GaAlSb2 (space group P-4m2), Cr on Ga's site, an ordered alloy by r2SCAN+rVV10 => minimum Cr–Sb interatomic distance in charge state 0 2.64 Å, distance of the Cr atom from the lattice site, charge 0 0.09 Å, minimum Cr–Sb interatomic distance in charge state -1 2.67 Å, distance of the Cr atom from the lattice site, charge -1 0.01 Å, minimum Cr–Sb interatomic distance in charge state -2 2.66 Å, distance of the Cr atom from the lattice site, charge -2 0.02 Å